Calculated properties

wurtzite ZnO:Si with 2.08% cation-site substitution and 2.08% of cation sites vacant for charge compensation, stress-free, one quasi-random Zn46SiO48 cell by r2SCAN+rVV10 -> mean dimensionless internal parameter, u 0.3800